Simulation summary

Calculations on the (111) surface of CaCuO2 (space group Cmmm) (ending in O over CaCu, O and CaCu and, on the other side, ending in O over O and CaCu) with r2SCAN yield a surface energy averaged over both terminations of 0.98 J m⁻², an E − E_VBM of occupied surface states of 0.40 eV, an onset of empty surface states below the bulk CB edge of 0.25 eV and a half the trace of the mean surface stress tensor (tensile positive) of 1.0 N/m.

With r2SCAN, we obtain for the (100) face of MnFe2Ge2 (space group No. 51) (top layer FeGe2, then MnFe and, on the other side, top layer MnFe, then FeGe2) a surface energy averaged over both terminations of 1.59 J m⁻² and a half the trace of the mean surface stress tensor (tensile positive) of 0.6 N/m.

Calculations on the (0001) face of NiPdSi (space group No. 189) (top layer Ni3Si2, then Pd3Si and, on the other side, top layer Pd3Si, then Ni3Si2) with r2SCAN yield a surface energy averaged over both terminations of 1.97 J m⁻² and a half the trace of the mean surface stress tensor (tensile positive) of 1.6 N/m.

With r2SCAN, we obtain for the (110) face of BeGeAsP (space group No. 24) (top layer P, then BeGe and, on the other side, top layer As, then BeGe) a surface energy averaged over both terminations of 1.01 J m⁻², an onset of empty surface states below the bulk CB edge of 0.48 eV and a half the trace of the mean surface stress tensor (tensile positive) of 0.6 N/m.

Calculations on the (001) surface of Ti8PdZn3 (space group P4/mmm) (ending in Ti over Ti and Pd and, on the other side, ending in Zn over Ti, Ti, Zn, Ti and Ti) with r2SCAN yield a surface energy averaged over both terminations of 1.85 J m⁻² and a half the trace of the mean surface stress tensor (tensile positive) of 2.6 N/m.

Calculations on the (100) face of Li2RhAl (space group No. 216) (top layer LiRh, then LiAl and, on the other side, top layer LiAl, then LiRh) with r2SCAN yield a surface energy averaged over both terminations of 1.35 J m⁻² and a half the trace of the mean surface stress tensor (tensile positive) of 1.3 N/m.

With r2SCAN+rVV10, we obtain for the (101) face of Cu2AuGaTe4 (space group No. 121) (top layer Au, then Te and, on the other side, top layer Te, then Cu, Te and Ga) a surface energy averaged over both terminations of 0.55 J m⁻² and a half the trace of the mean surface stress tensor (tensile positive) of 0.5 N/m.

Calculations on the (110) face of LuCu2O4 (space group No. 88) (top layer O, then 2 Cu and, on the other side, top layer O, then Lu) with r2SCAN yield a surface energy averaged over both terminations of 1.64 J m⁻² and a half the trace of the mean surface stress tensor (tensile positive) of 1.1 N/m.

Calculations on the (111) face of inverse perovskite Sc3InC (top layer C, then Sc3In and, on the other side, top layer Sc3In, then C) with r2SCAN yield a surface energy averaged over both terminations of 2.22 J m⁻² and a half the trace of the mean surface stress tensor (tensile positive) of 0.0 N/m.

Calculations on the (110) face of Ti3Ga2Al (space group No. 65) (top layer Al, then Ti and, on the other side, top layer Ti, then Ga, Ti and Ga) with r2SCAN yield a surface energy averaged over both terminations of 1.97 J m⁻² and a half the trace of the mean surface stress tensor (tensile positive) of 2.0 N/m.

Calculations on the (111) face of WFe4Pt (space group No. 216) (top layer Pt, then Fe and, on the other side, top layer 3 Fe, then W) with r2SCAN yield a surface energy averaged over both terminations of 2.51 J m⁻² and a half the trace of the mean surface stress tensor (tensile positive) of 2.0 N/m.

With r2SCAN, we obtain for the (11-20) face of Zr6TiBi2 (space group No. 189) (top layer Zr, then 2 Zr and, on the other side, top layer Zr, then 2 Zr and TiBi2) a surface energy averaged over both terminations of 1.46 J m⁻² and a half the trace of the mean surface stress tensor (tensile positive) of 0.9 N/m.

Calculations on the (100) face of CaAu4Al8Si (space group No. 99) (top layer CaAu2Al4, then Au2Al4Si and, on the other side, top layer Au2Al4Si, then CaAu2Al4) with r2SCAN yield a surface energy averaged over both terminations of 1.24 J m⁻² and a half the trace of the mean surface stress tensor (tensile positive) of 1.1 N/m.

Calculations on the (100) face of Sc2GaGe (space group No. 38) (top layer ScGe, then ScGa and, on the other side, top layer ScGa, then ScGe) with r2SCAN yield a surface energy averaged over both terminations of 1.48 J m⁻² and a half the trace of the mean surface stress tensor (tensile positive) of 2.4 N/m.

With r2SCAN, we obtain for the (10-1) surface of W10O29 (space group P2/m) (ending in O over O, O, O, WO, O, O, WO, O, W, O, WO, WO and O and, on the other side, ending in O over O, O, WO, O, O, WO, O, W, O, WO, WO and 2 O) a surface energy averaged over both terminations of 0.97 J m⁻² and a half the trace of the mean surface stress tensor (tensile positive) of 2.9 N/m.

With r2SCAN, we obtain for the (20-1) face of Cu2ZnGeTeS3 (space group No. 8) (top layer Zn, then 2 S and, on the other side, top layer Cu2TeS, then Ge) a surface energy averaged over both terminations of 0.47 J m⁻² and a half the trace of the mean surface stress tensor (tensile positive) of 1.0 N/m.

Calculations on the (10-11) face of Cu3TaTe3Se (space group No. 160) (top layer a half layer of Cu, then Te and, on the other side, top layer a half layer of Cu, then 2 Te) with r2SCAN+rVV10 yield a surface energy averaged over both terminations of 0.56 J m⁻² and a half the trace of the mean surface stress tensor (tensile positive) of 0.0 N/m.

Calculations on the (101) face of BeGeAs2 (space group No. 122) (top layer a half layer of As, then Be) with r2SCAN yield a surface energy averaged over both terminations of 1.07 J m⁻², an onset of empty surface states below the bulk CB edge of 0.67 eV and a half the trace of the mean surface stress tensor (tensile positive) of 2.5 N/m.

With r2SCAN, we obtain for the (101) surface of Y2Ni2Sn (space group Immm) (ending in Sn over Y and, on the other side, ending in Y over 2 Ni) a surface energy averaged over both terminations of 1.52 J m⁻² and a half the trace of the mean surface stress tensor (tensile positive) of 1.6 N/m.

With r2SCAN, we obtain for the (111) face of antiperovskite Mn3RhN (top layer Mn3Rh, then N and, on the other side, top layer N, then Mn3Rh) a surface energy averaged over both terminations of 1.91 J m⁻² and a half the trace of the mean surface stress tensor (tensile positive) of 0.8 N/m.

Calculations on the (11-23) face of β-LaSc3(BO3)4 (space group No. 155) (top layer O, then a half layer of O, La, a half layer of B, a half layer of O, a half layer of O, BO, a half layer of Sc and O and, on the other side, top layer 2 O, then B, a half layer of Sc, a half layer of O, a half layer of O, Sc, a half layer of B, O, a half layer of O and O) with r2SCAN yield a surface energy averaged over both terminations of 1.09 J m⁻², an E − E_VBM of occupied surface states of 0.44 eV, an onset of empty surface states below the bulk CB edge of 0.49 eV and a half the trace of the mean surface stress tensor (tensile positive) of 0.6 N/m.

With r2SCAN, we obtain for the (001) face of Zr2Pd3Cu (space group No. 99) (top layer Pd, then Zr) a surface energy averaged over both terminations of 1.81 J m⁻² and a half the trace of the mean surface stress tensor (tensile positive) of 1.9 N/m.

Calculations on the (0001) surface of DyRh3B2 (space group P6/mmm) (ending in 3 Rh over DyB2 and, on the other side, ending in DyB2 over 3 Rh) with r2SCAN yield a surface energy averaged over both terminations of 2.21 J m⁻² and a half the trace of the mean surface stress tensor (tensile positive) of 1.9 N/m.

Calculations on the (100) face of Ca3GaO (space group No. 221) (top layer Ca2O, then CaGa and, on the other side, top layer CaGa, then Ca2O) with r2SCAN yield a surface energy averaged over both terminations of 0.77 J m⁻² and a half the trace of the mean surface stress tensor (tensile positive) of 0.7 N/m.

With r2SCAN, we obtain for the (001) face of SrAg2InGe (space group No. 44) (top layer a half layer of Ag, then Sr and, on the other side, top layer a half layer of Ag, then In) a surface energy averaged over both terminations of 0.87 J m⁻² and a half the trace of the mean surface stress tensor (tensile positive) of 0.4 N/m.

Calculations on the (100) face of MgV6O15 (space group No. 8) (top layer a half layer of O, then O and O and, on the other side, top layer a half layer of O, then O and Mg) with r2SCAN yield a surface energy averaged over both terminations of 0.51 J m⁻² and a half the trace of the mean surface stress tensor (tensile positive) of 0.2 N/m.

With r2SCAN, we obtain for the (11-20) surface of Ca3WO6 (space group R-3) (ending in half a plane of O over Ca, CaO2, 2 O, 2 W, 2 O, CaO2, Ca, 2 O and 2 Ca and, on the other side, ending in half a plane of O over 2 Ca, 2 O and Ca) a surface energy averaged over both terminations of 1.01 J m⁻², an E − E_VBM of occupied surface states of 0.43 eV and a half the trace of the mean surface stress tensor (tensile positive) of 0.3 N/m.

With r2SCAN, we obtain for the (001) surface of Li2Sr3 (space group P42/mnm) (ending in half a plane of Li over Sr and, on the other side, ending in half a plane of Li over 2 Sr) a surface energy averaged over both terminations of 0.46 J m⁻² and a half the trace of the mean surface stress tensor (tensile positive) of 0.2 N/m.

With r2SCAN, we obtain for the (001) face of Ca5Pt4Au (space group No. 123) (top layer Au, then Ca and, on the other side, top layer Ca, then Pt, Ca, Pt, Ca, Pt, Ca and Pt) a surface energy averaged over both terminations of 1.03 J m⁻² and a half the trace of the mean surface stress tensor (tensile positive) of 0.0 N/m.

Calculations on the (100) surface of LaMg4Rh (space group Pmma) (ending in half a plane of Mg over Mg and Mg and, on the other side, ending in half a plane of Mg over LaMgRh) with r2SCAN yield a surface energy averaged over both terminations of 0.94 J m⁻² and a half the trace of the mean surface stress tensor (tensile positive) of 0.6 N/m.

Calculations on the (11-2) face of Cu2CdGeSeS3 (space group No. 8) (top layer Cu, then S and, on the other side, top layer Se, then Ge) with r2SCAN yield a surface energy averaged over both terminations of 0.51 J m⁻² and a half the trace of the mean surface stress tensor (tensile positive) of 0.2 N/m.

With r2SCAN, we obtain for the (110) surface of CeSn3 (space group Pm-3m) (ending in 2 Sn over CeSn and, on the other side, ending in CeSn over 2 Sn) a surface energy averaged over both terminations of 0.72 J m⁻² and a half the trace of the mean surface stress tensor (tensile positive) of 0.7 N/m.